Calculations on P on In's site next to Sn on In's site in zinc-blende InP (F-43m) (in its lowest form at each charge) with HSE (remark: the pair may not be bound) yield a change in formation energy at a hydrostatic volume change of -1.5% (charge +2, Fermi level at the valence band top) of -51 meV, a change in formation energy at a hydrostatic volume change of +1.5% (charge +2, Fermi level at the valence band top) of 46 meV, a change in formation energy at -2% biaxial strain in the (001) plane in the most favourable orientation (charge +2, Fermi level at the valence band top) of 52 meV, a change in formation energy at +2% biaxial strain in the (001) plane in the most favourable orientation (charge +2, Fermi level at the valence band top) of 267 meV, a change in formation energy at -1% strain under uniaxial stress along [110] in the most favourable orientation (charge +2, Fermi level at the valence band top) of 55 meV and a change in formation energy at +1% strain under uniaxial stress along [110] in the most favourable orientation (charge +2, Fermi level at the valence band top) of 30 meV.
Calculations on a single Co adatom on one layer of pseudomorphic Cu on Ru(0001) with r²SCAN+rVV10 (remark: the adatom is metastable, as it's lower once it enters or rearranges the surface; functionals disagree on its spin; the added element's arrangement is assumed) yield a distance to the nearest Cu atom (at its lowest site) of 2.35 Å, a height above the clean surface's outermost atom (at its lowest site) of 1.68 Å, a Bader charge (at its lowest site) of 0.14 e and a magnitude of its Hirshfeld spin moment (at its lowest site) of 2.16 μB.
Calculations on a Ga atom (bonded to 5 O at 1.84 to 2.21 Å) in amorphous oxide of In and Ga in the atomic ratio 1:2 (defect-free, melt-quenched sample 5) with HSE06 on r²SCAN geometries (remark: such values missed their lab check; a learned potential made the glass) yield a quadrupole coupling C_Q of ⁷¹Ga of 17.4 MHz.
Calculations on an unsupported 1.14-nm-thick nanosheet with (100) faces, made of Rh (No. 225) (slab of 6 atomic layers, ordered Cl adlayer (6.9 atoms/nm²) on the top surface) with PBEsol on rescaled r²SCAN geometries (remark: functionals differ widely on its moments) yield a largest atomic magnetic moment of 0.00 μB.
Calculations on a slab model of the tetragonal Hf₀.₅Zr₀.₅O₂ (101) surface (P42/nmc, free-standing, 6 cation layers) (indexed on a 3.6 × 3.6 × 5.2 Å cell, Hf and Zr in alternate planes, with 2 H2O taken up on each face, doped with 1 Si for Hf per 45 Å² cell, dopants in the middle layers) with one-shot HSE06 on r²SCAN+rVV10 orbitals and geometries (remark: not checked against measurements) yield a solution energy (taking up α-cristobalite and giving off monoclinic HfO2) of 1.133 eV per Si.
With HSE06 ΔSCF on r²SCAN geometries, we obtain for the Sr-H pair (Sr(Hf)–Hᵢ) in monoclinic HfO₂ (No. 14) (charge -1, atom: O with 1 H at 0.97 Å, 2 Hf at 2.10 to 2.20 Å, 1 Sr at 2.35 Å and 1 O at 2.54 Å, 1.0 Å from the defect) (remark: such values missed their lab check) a core-level O 1s binding-energy shift (relative to the same site in the perfect crystal) of 1.72 eV and a core-level O 1s binding-energy shift (relative to the mean over O's sites in the perfect crystal) of 1.46 eV.
With r²SCAN with half a core hole, we obtain for an O atom (of a hydroxyl; neighbours Zn at 1.91 Å (which has 4 O), Ga at 2.03 Å (5 O); H at 0.974 Å; 0.97 Å from the defect) at interstitial H (charge +1; as a hydroxyl; nearest metals Zn at 2.4 Å, Zn at 2.5 Å, Ga at 2.6 Å, Zn at 2.7 Å and Ga at 3.0 Å) in amorphous oxide of Ga and Zn in the atomic ratio 2:1 (1 eV smearing, energy calibration from the experimental ZnO peak position) (remark: not checked against measurements; a learned potential made the glass; includes a lasting rearrangement of the glass) a peak cross-section of the O K-edge absorption (the only peak) of 1.21 Mb.
With HSE, we obtain for the Hf-Sn pair (Hf(Si)–Sn(Si)) in α-quartz SiO₂ (No. 154) (charge -1, spin 1/2, about C1 symmetry, nucleus: O with 1 Hf at 1.87 Å and 1 Sn at 1.99 Å, 1.99 Å from the atom with the most spin) (remark: a lower, rearranged state exists) a net p spin on the atom (in its PAW sphere) of 0.008 electrons.
With r²SCAN, we obtain for an Ti atom dissolved interstitially in amorphous AlN (q = +4, ensemble mean over amorphous models, lowest-energy site in each) (remark: this method missed its lab check; a learned potential made the glass) a distance from Ti to its nearest atom of 1.83 Å.
With optB88-vdW//rev-vdW-DF2, we obtain for the elementary step CoCl₂* → CoCl* + Cl* on CoSi(100) (Co/Si termination, I precoverage 5.1 nm⁻²) (simulation cell of 1.17 nm² in the surface plane) (remark: this method puts whole depositions too far uphill; the layer rearranges into a higher form than its reference, and a lower one may exist; the search may have missed a lower arrangement of the layer) a reaction energy (each species adsorbed separately) of -0.07 eV.
Calculations on the aqueous reaction HCl + Ti(OH)3(OTiF2(OH)) → TiF2Cl(OH) + Ti(OH)4 (undissociated molecules at 1 mol/L in pure water, no explicit solvent) with PBE0-D3(BJ)/SMD//B3LYP-D4 (remark: checked against only a few measurements) yield a Gibbs energy of reaction at 25 °C of -2.9 kJ/mol.
With DD-r²SCAN, we obtain for the vacancy-F pair (Vac(Si)–Fᵢ) in 4H-SiC (No. 186) (hexagonal Si site, spin moment 0 μB in charge state +1 and 1 μB in charge state 0) (remark: the same atoms are lower as another defect; the spin is unsure) a transition level above valence band (+1/0) of 0.29 eV and a transition level below conduction band (+1/0) of 3.21 eV.
With HSE06 on r²SCAN+rVV10 geometries, we obtain for substitutional silicon at the Hf site in the 180° polarization domain wall lying on (010) in Pca2_1 HfO₂ (tetragonal pattern kept, polar layers in register, +1% biaxial strain across the polar axis, charge 0, defect at (0, 0, 0) of the non-polar parent cell, one defect per 53 Å² of wall) (remark: not checked against measurements; the wall slides freely from some places; the wall is held partway through a step, so it depends on the defects' spacing) a binding energy to the wall (positive if they attract) of 0.865 eV.
Calculations on an ordered monolayer of the alcohol C8H18O (R-OH → RO* + H*, R = octyl, H* on a surface anion) on uncovered (10-10) surface of hexagonal wurtzite-type ZnO with optB88-vdW on rev-vdW-DF2 geometries (remark: this kind of calculation missed its lab check; at one density or more, protons moved, so the layer isn't quite the equation's product) yield a packing density with the lowest energy per molecule (out of 2.98, 3.98 and 4.47) of 3.98 molecules/nm².
With RPBE//r²SCAN+rVV10, we obtain for the reaction Fe(OCH3)3* + 3 H* (on O) → Fe vacancy holding 3 H + Fe(OCH3)3(g) at a top Fe atom (originally bonded to 5 O) on bare α-Fe2O3(01-12) (1.35 nm² cell) (remark: not checked against measurements) a desorption energy of the etch product of 1.36 eV.
Calculations on cleavage on the (111) plane of InSb (F-43m) (cut between atomic planes 2.84 Å apart, with In outermost on one side and Sb on the other) with PBEsol on rescaled r²SCAN geometries (remark: not checked against measurements; may depend on the slab's thickness) yield a rigid work of separation (both faces together, unrelaxed) of 1.598 J/m².
With ωB97M-V//ωB97X-D3(BJ), we obtain for the gas-phase ion-pair formation e⁻ + NbCl5(NCMe) → NbCl5⁻ + MeCN⁺ + e⁻ (NCMe: acetonitrile) (remark: not checked against measurements) a thermochemical threshold energy at 0 K of 9.19 eV.
Calculations on acid-assisted (H₃O⁺) Si–N bond breaking by H2O at SiF₂-NH in the Si3N4 model ring SiF₂NH(SiH₂NH)₃ in aqueous medium (3 additional explicit water molecules, 1 M etchant, associative mechanism) with PBE0-D3(BJ)/SMD//B3LYP-D4 (remark: this method missed its lab check; the change with temperature is unreliable; ωB97M-V's Si-N barriers are far below those from measured etch rates) yield a log10 of the Eyring rate per bond in s⁻¹ (80 °C, 1 mol/L of etchant) of 3.8 and a log10 of the Eyring rate per bond in s⁻¹ (160 °C, 1 mol/L of etchant) of 3.8.
Calculations on rutile TiO2 with 1 Bi for Ti and 1 interstitial H in 16 formula units (lowest arrangement found, stress-free, space group P1, the ideal rutile cell's axes a ≤ b, single domain at 0 K and fixed strain) with DFT-LDA (remark: the same calculation in r2SCAN+rVV10 missed its lab check; the rutile cell can't hold a distortion that may lower it; functionals disagree on how polar it is; the cell is polar, so this may be a frozen ferroelectric's response; undoped rutile TiO2 comes out much too soft) yield a lowest principal static permittivity of 138, a middle principal static permittivity of 219 and a highest principal static permittivity of 289.
With GGA-PBEsol, we obtain for NbAl3 (I4/mmm) (D022 structure, in shear on (010) along [100], other stresses relaxed) (remark: the same calculation in r2SCAN missed its lab check) an ideal shear strength (first peak of the true stress) of 25.0 GPa.
Calculations on an O atom (bonded to 3 In and 1 Zn at 2.05 to 2.23 Å) in amorphous oxide of In and Zn in the atomic ratio 1:3 (defect-free, melt-quenched sample 6) with HSE06 on r²SCAN geometries (remark: such values missed their lab check; a learned potential made the glass) yield a quadrupole coupling C_Q of ¹⁷O of 3.77 MHz.
Calculations on S-covered Ag(111) at a coverage of 4.6 S atoms/nm², starting from the clean surface (lateral cell area of 0.86 nm²) with r²SCAN+rVV10 (remark: a rebuilt layer, which a real surface needn't reach) yield a mean Bader charge (added S bonded to 4 Ag) of -0.63 e and a mean S-Ag bond length (added S bonded to 4 Ag) of 2.518 Å.
Calculations on interstitial hydrogen near the interface between amorphous HfO₂ and monolayer WS₂ (monolayer WS₂, 0.4 Å from interface 1, O CN = 1 at q = +1, Hf CN = 1 at q = -1) with HSE06+D3(BJ) (remark: one site in one model) yield a net spin moment (charge state +1) of 0.00 μB, a length of the H atom's shortest bond, to O (charge state +1) of 0.967 Å and an intrinsic atomic orbital (IAO) charge of the H atom (charge state +1) of 0.34 e.
With rev-vdW-DF2, we obtain for SiH₃Cl on Si-terminated NbSi₂(10-12) with 6.5 Br atoms per nm² preadsorbed (simulation cell of 1.53 nm² in the surface plane) (remark: this method missed its lab check on clean surfaces; the surface itself rearranges; an adsorbed state may be short-lived; it binds differently on the clean surface) a change in adsorption energy from the clean surface (positive if weaker) of 0.71 eV.